Calculated properties

a collision-limit estimate on ωB97M-V//PBE0-D3(BJ) run on gas-phase reaction BCl2(NEt2) → BCl(NEt2) + Cl (remark: not checked against measurements) finished: log10 of the upper-bound first-order rate constant (s⁻¹) in the high-pressure limit at 200 °C = -38.9, log10 of the upper-bound first-order rate constant (s⁻¹) in the high-pressure limit at 300 °C = -29.0, log10 of the upper-bound first-order rate constant (s⁻¹) in the high-pressure limit at 400 °C = -22.1
DFT-r2SCAN run on Al substituted at the Zr position in non-crystalline Zr₆₁Ni₃₉, mean across local environments, one per site (remark: not checked against measurements; a learned potential made the glass; only 1 site gave a value; sites were chosen for an easy hop of the host's atom) finished: E_b(solute–V_Zr), neighbouring pair, positive for attraction = 0.11 eV
DFT-HSE06 run on oxygen vacancy (V_O) close to the interface between amorphous SiO₂ and amorphous InGaZnO₄, 2.2 Å into the amorphous InGaZnO4 from interface 2, total charge 0, reaction: the O vacancy + H2 → 2 H on its cations (remark: one path at one site in one model; not checked against measurements) finished: energy barrier from the initial state to the transition state = 0.91 eV
HSE06 on r2SCAN+rVV10 geometries run on Pca2_1 Hf₀.₅Zr₀.₅O₂ (001) slab in vacuum (6 cation layers), polar axis c, Hf and Zr in alternate planes, with 1 × (O replaced by N on the positive face and O replaced by F on the negative face) per 26 Å² cell (remark: not checked against measurements; the k-mesh can miss a band edge) finished: electron affinity (EA) based on the bulk conduction band edge, on the face with positive polarisation charge = 3.18 eV, electron affinity from the bulk CBM at the negative polar surface = 2.62 eV
harmonic transition-state theory on r2SCAN+rVV10//rev-vdW-DF2 run on step with initial state cyclo[C(C(CH₂)(CH₃))CHCHC(CH₃)CHCH]* and final state cyclo[C(C(CH)(CH₃))CHCHC(CH₃)CHCH]* + H* on Ru (0001) (remark: the same calculation in rev-vdW-DF2 missed its lab check on barriers) finished: log10 k_fwd (s⁻¹) at 200 °C = 9.4, log10 k_fwd (s⁻¹) at 300 °C = 10.1, log10 k_fwd (s⁻¹) at 400 °C = 10.5, log10 of the reverse reaction rate per site in s⁻¹ at unit coverages and 300 °C = 6.9, log10 of the probability of reaction per surface impingement from the gas at 300 °C = 0.0
B2GP-PLYP-D3(BJ)//ωB97X-D3(BJ) run on gas-phase dissociation GeMe2Et → GeMe2 + C2H5 (remark: not checked against measurements; a structure keeps a stray imaginary mode) finished: dissociation energy at 0 K = 1.91 eV
detailed balance with unit sticking on optB88-vdW//rev-vdW-DF2 run on CO₂(ads) on CoSi₂(111) with Si termination (remark: the same calculation in rev-vdW-DF2 missed its lab check on binding energies) finished: log10 k_des(200 °C) in s⁻¹ = 10.4, log10 k_des(300 °C) in s⁻¹ = 11.5, log10 k_des(400 °C) in s⁻¹ = 12.2
PBE0-D3(BJ) run on gas-phase reaction WMe6 + H2O → WMe5(OH) + CH4 (remark: not checked against measurements) finished: heat of reaction at 298 K (ΔH, negative if exothermic) = -132.3 kJ mol⁻¹, entropy of reaction, ΔS_rxn (T = 298 K, P = 1 bar) = -3 J/(mol K)
r2SCAN+rVV10//rev-vdW-DF2 run on adsorbed AlClI₂ on Al/Ni-terminated NiAl(110) (remark: the same calculation in rev-vdW-DF2 missed its lab check; a pose with a barely broken bond is lower; some starts fell apart, so it may be short-lived) finished: adsorption energy ΔE_ads (exothermic negative) = -2.09 eV, formation energy ΔE_f with respect to solid aluminum and gaseous HCl, HI and H₂ = -5.01 eV
r2SCAN molecular dynamics run on MgO [Fm-3m, no. 225], struck Mg lattice atom, PKA bonded to 6 O, 184-atom supercell, T = 0 K, recoil about 3° off [100] and 3° from the direction to a bonded neighbor, impact parameter 0.1 Å with the O atom 2.1 Å ahead, single trajectory at a PKA energy of 117 eV finished: distance between the recoiling atom and its original site 384.12 fs into the recoil = 4.08 Å
BEEF-vdW on rescaled rev-vdW-DF2 geometries run on Ag_Ir defect 0.6 Å beneath the Si-terminated (011) surface of IrSi, indexed with b < a < c (remark: the same calculation in rev-vdW-DF2 missed its lab check on pure metals) finished: E_sub (Ag replacing Ir, solid Ag and Ir as references) = 1.14 eV, E_seg (vs. equivalent site 3.5 Å deep, negative when this site is preferred) = -0.47 eV
ωB97M-V without VV10//ωB97X-D3(BJ) run on gaseous ZnH(OtBu), name: (tert-butoxo)hydridozinc finished: dipole moment μ = 1.00 D
rev-vdW-DF2 run on α-cristobalite SiO2(101) with 4.9 single silanols per nm², ordered monolayer of the silanetriol C10H7F17O3Si (O-H* + R-Si(OH)3 → O-Si(OH)2R* + H2O, R = 1H,1H,2H,2H-perfluorodecyl), 2.45 molecules per nm², 1 per cell (remark: this kind of calculation missed its lab check; such changes were mostly too negative; the silanes aren't cross-linked) finished: work function change upon coating (vacuum level shift, no band bending) = 0.88 eV
r2SCAN+rVV10 run on HF adsorbed on bare Co(0001), coverage 1.19 per nm², intact finished: substrate deformation energy E_def,sub = 0.01 eV, adsorbate preparation energy = 0.01 eV, adsorbate-surface interaction energy relative to the deformed fragments = -0.26 eV, nonlocal dispersion contribution to the adsorption energy = -0.09 eV, ZPE change on adsorption = 0.02 eV, harmonic wavenumber of the highest-frequency adsorbate mode = 3762 1/cm
r2SCAN+rVV10 run on H2 adsorbed on bare Mo(110), coverage 0.89 per nm², intact (remark: this method missed its lab check; at best metastable, as a reacted form is lower in r2SCAN+rVV10) finished: adsorbate binding energy E_b (more negative = stronger binding) = -0.50 eV
ωB97M-V//ωB97X-D3(BJ) run on dissociation of ZrF⁻ into Zr and F⁻ in the gas phase (remark: not checked against measurements; an atom's spin-orbit lowering may be too small) finished: fragmentation energy at 0 K = 3.81 eV
RPBE//r2SCAN+rVV10 run on bulk MgCl₂ crystal [R-3m], etch reaction MgCl2(s) + iPrOH(g) → MgCl(OiPr)(g) + HCl(g) (remark: only r2SCAN+rVV10 has a lab check's verdict) finished: overall ΔE per removed atom = 2.39 eV
PBE0-D3(BJ)//ωB97X-D3(BJ) run on the gas-phase dissociative ionization e⁻ + TiF2Cl2 → TiF2Cl + Cl⁺ + 2 e⁻ (remark: not checked against measurements) finished: 0 K thermochemical threshold energy = 16.88 eV
RPBE run on Si [Fd-3m, no. 227], isotropic in-plane tensile strain, (100) orientation, out-of-plane lattice spacing optimized (remark: not checked against measurements) finished: ideal biaxial tensile strength σ_id (first peak in true stress) = 14.5 GPa, biaxial engineering strain at peak stress = 16 %
rev-vdW-DF2 run on atomic O adsorbed on Si-terminated C54-TiSi2(111) finished: Bader net charge Q_ads = -1.41 e, ΔΦ upon adsorption (1 adsorbate per 1.36 nm²) = 0.07 eV, highest adsorbate normal-mode frequency (harmonic approximation) = 664 1/cm
DFT-r2SCAN run on In-Ga-Zn oxide (amorphous, 3:2:1 metal atomic ratio), 15 O atoms (those within 4 Å of the defect) at an O vacancy holding one H (charge -1; as H on metal; the missing O was bonded to 2 In and 2 Ga; nearest metals In at 2.0 Å, In at 2.3 Å, Ga at 2.3 Å, Ga at 2.3 Å and In at 2.9 Å) (remark: not checked against measurements; a learned potential made the glass; it may ionize in a larger cell; metals trap two of the electrons, and in HSE06 such forms are almost never as stable as charge +1; without the cell's charged background, about 0.2 eV higher per unit of positive charge) finished: average defect-induced change in the initial-state O 1s binding energy of the same atoms = -0.01 eV
transition-state theory on optB88-vdW//r2SCAN+rVV10 (no better than guessing on published processes) run on bare Ru(0001) versus amorphous Si₃N₄ with 4.3 NH₂ and 4.3 NH per nm², initial uptake of bis(ethylcyclopentadienyl)ruthenium after the inhibitor 1-hexyne (100 Pa; a full layer wherever it stays), gas-phase precursor at a pressure of 10 Pa (remark: r2SCAN+rVV10 missed its lab check on sticking probabilities; first steps on ideal surfaces, not a film's selectivity; one patch of a glass that a learned potential made; the slab has a lower form; this approach missed its lab check on selectivity; uptake on Ru(0001) is rough; uptake on Si3N4 is rough) finished: orders of magnitude by which uptake on Ru(0001) is faster than on Si₃N₄ at 150 °C = -37.3, orders of magnitude by which uptake on Ru(0001) is faster than on Si₃N₄ at 250 °C = -30.2, orders of magnitude by which uptake on Ru(0001) is faster than on Si₃N₄ at 350 °C = -25.3
rev-vdW-DF2 run on MoF₅* on tetragonal MoSi₂(110) (Mo/Si termination) (remark: this method missed its lab check) finished: adsorption energy ΔE_ads (exothermic negative) = -3.50 eV, formation energy with Mo(s), HF(g) and H₂(g) as reference states = -4.12 eV
r2SCAN+rVV10//rev-vdW-DF2 run on HfN(100) slab with Hf/N termination and a CN adsorbate layer, 1.03 nm² of surface per periodic cell (remark: not checked against measurements; lies above a mixture of thinner and denser layers in rev-vdW-DF2) finished: mean energy of formation per adspecies at a surface density of 9.7 nm⁻², relative to CH₄(g), NH₃(g) and H₂(g) = 2.51 eV